Simulation summary

1. O vacancy in TaC(001)/m-HfO2(001)/TaC(001), site in the monoclinic-phase HfO2 film with 3 Hf bonds, 6.3 Å from the electrode's outermost plane at interface 1, 7.5×10¹³ cm⁻²: LAK (remark: one site in one model; not checked against measurements) E^f at EF of the metal electrode, vs. O2 molecules 6.32 eV, scavenging energy for moving this site's O to an interstitial site inside the electrode (negative = favourable) 8.00 eV, energy cost of moving oxygen from this site into an existing carbon vacancy in the electrode (negative when favourable) 3.67 eV, energy to move O from this site to the nearer interface (negative if favorable) 2.12 eV
2. Ti on Hf's site in a stack of monoclinic HfO2(010) between TiN(001) electrodes with 3.7 more O per nm², 10.6 Å from the electrode's outer plane at interface 2, in the monoclinic HfO2, at a site bonded to 7 O, 9.4×10¹³ per cm²: DFT (r2SCAN) (remark: one site in one model; not checked against measurements) formation energy at the electrode's Fermi level (against hcp Ti and hcp Hf) 1.79 eV
3. Ti vacancy in a stack of amorphous HfO2 and amorphous SiO2 between TiN(001) electrodes with 1.7 more O per nm², in the electrode's outer plane at interface 1 (with the amorphous HfO2), at a site bonded to 5 N + 1 O, 8.6×10¹³ per cm²: LAK (remark: one site in one model; not checked against measurements) formation energy at the electrode's Fermi level (against hcp Ti) 3.22 eV
4. Si on Zr's site in a stack of orthorhombic Hf0.5Zr0.5O2 between TiN(111) electrodes, 2.1 Å from the electrode's outer plane at interface 1, at a site bonded to 6 O, 6.3×10¹³ per cm²: hybrid DFT (HSE06) (remark: one site in one model; the defect moves or rebonds away from this site; includes another atom's leaving its site; includes a wider rearrangement of the stack; run without spin; a hybrid's energy for a metal is a doubtful reference; not checked against measurements) formation energy ΔE_form at μe = electrode Fermi energy (reference phases: Si and HCP Zr) 0.71 eV
5. N on O's site in a stack of amorphous Al2O3 between TiN(001) electrodes, mixed Al/Ti site (3 Al, 1 Ti), 2.1 Å from the electrode's outermost plane at interface 1, 8.6×10¹³ cm⁻²: DFT (r2SCAN) (remark: one site in one model; includes a wider rearrangement of the stack; not checked against measurements) formation energy with EF at the electrode Fermi level, relative to N2 and O2 molecules 2.81 eV
6. vacancy on an O site in a stack of m-HfO2(010) with Pt(111) electrodes on both sides, mixed Hf/Pt site (2 Hf, 1 Pt), 2.1 Å from the electrode's outermost plane at interface 1, 9.4×10¹³ cm⁻²: DFT (r2SCAN) (remark: one site in one model; not checked against measurements) E^f at EF of the metal electrode, vs. O2 molecules 2.54 eV, scavenging energy for moving this site's O to an interstitial site inside the electrode (negative = favourable) 3.63 eV, energy to move O from this site to the nearer interface (negative if favorable) 0.02 eV
7. V_O defect in a stack of a-SiO2 sandwiched between TiN(001) electrodes, with added O at an areal density of 1.7 nm⁻², mixed Si/Ti site (2 Si, 1 Ti), 2.0 Å from the electrode's outermost plane at interface 1, 8.6×10¹³ cm⁻²: LAK (remark: one site in one model; not checked against measurements) E^f at EF of the metal electrode, vs. O2 molecules 5.59 eV, E(O in the electrode on an inner N site, that N displaced towards or into the interface) − E(O at this site) 3.40 eV, energy cost of moving oxygen from this site into an existing nitrogen vacancy in the electrode (negative when favourable) 1.07 eV, energy to move O from this site to the nearer interface (negative if favorable) 1.60 eV
8. La_Zr in the TiN(001)/m-ZrO2(010)/TiN(001) stack, site in the monoclinic-phase ZrO2 film with 7 O bonds, 10.7 Å from the electrode's outermost plane at interface 2, 9.2×10¹³ cm⁻²: LAK (remark: one site in one model; includes a wider rearrangement of the stack; not checked against measurements) formation energy at the electrode Fermi level, referenced to dhcp La and hcp Zr 0.48 eV
9. F in place of O in the a-HfO2 stack between W(110) electrodes, with an added 6.2 O/nm², mixed Hf/W site (1 Hf, 2 W), 1.6 Å from the electrode's outermost plane at interface 1, 8.8×10¹³ cm⁻²: hybrid DFT (HSE06) (remark: one site in one model; not checked against measurements) formation energy with EF at the electrode Fermi level, relative to F2 and O2 molecules 0.74 eV
10. V_O defect in a stack of a-Al2O3 sandwiched between TaN(001) electrodes, with added O at an areal density of 4.8 nm⁻², in the a-Al2O3 dielectric, 9.5 Å from the terminating plane of the electrode at interface 1, first shell of 2 Al, density per area 8.0×10¹³ cm⁻²: LAK (remark: one site in one model; includes a wider rearrangement of the stack; not checked against measurements) E^f at EF of the metal electrode, vs. O2 molecules 6.07 eV, scavenging energy for moving this site's O to an interstitial site inside the electrode (negative = favourable) 4.61 eV, energy to move O from this site to the nearer interface (negative if favorable) 3.11 eV
11. La on Mo's site in a stack of amorphous Al2O3 between Mo(110) electrodes, mixed Al/Mo site (3 Al, 10 Mo), 0.8 Å from the electrode's outermost plane at interface 1, 8.9×10¹³ cm⁻²: DFT (PBEsol) (remark: one site in one model; includes a wider rearrangement of the stack; not checked against measurements) formation energy at the electrode's Fermi level (against double hcp La and bcc Mo) 0.05 eV
12. O vacancy in an Mo(110)-electrode stack of (010) m-HfO2 holding 5.6 more O per nm², site in the monoclinic-phase HfO2 film with 4 Hf bonds, 6.8 Å from the electrode's outermost plane at interface 1, 9.4×10¹³ cm⁻²: DFT (r2SCAN) (remark: one site in one model; not checked against measurements) E^f at EF of the metal electrode, vs. O2 molecules 6.76 eV, scavenging energy for moving this site's O to an interstitial site inside the electrode (negative = favourable) 5.91 eV, energy to move O from this site to the nearer interface (negative if favorable) 2.86 eV
13. H_i in an amorphous-SiO2 stack bounded by Ru(0001) electrodes, with 1.1 more O atoms per nm², 6.2 Å off the electrode's outermost plane at interface 1, located in a-SiO2, 10.5×10¹³ per cm²: LAK (remark: one site in one model; the defect moves or rebonds away from this site; only one void was searched; not checked against measurements) E^f at EF of the metal electrode, vs. H2 molecules 0.77 eV
14. Cl on O's site in a stack of monoclinic HfO2(001) between Ti3AlC(001) electrodes, 2.2 Å from the electrode's outer plane at interface 1, at a site bonded to 2 Hf + 1 Ti, 7.5×10¹³ per cm²: LAK (remark: one site in one model; the defect moves or rebonds away from this site; not checked against measurements) formation energy with EF at the electrode Fermi level, relative to Cl2 and O2 molecules 4.51 eV
15. C on O's site in a stack of amorphous SiO2 between W(110) electrodes with 1.8 more O per nm², 1.2 Å from the electrode's outer plane at interface 1, at a site bonded to 1 Si + 2 W, 8.8×10¹³ per cm²: LAK (remark: one site in one model; not checked against measurements) ΔE_form (Fermi level of the electrode, bulk graphite and O2 molecule references) 3.79 eV
16. H interstitial in a TaN(001)/amorphous HfO2/TaN(001) stack, 7.7 Å off the electrode's outermost plane at interface 1, located in a-HfO2, 8.0×10¹³ per cm²: DFT (r2SCAN) (remark: one site in one model; only one void was searched; not checked against measurements) E^f at EF of the metal electrode, vs. H2 molecules 0.29 eV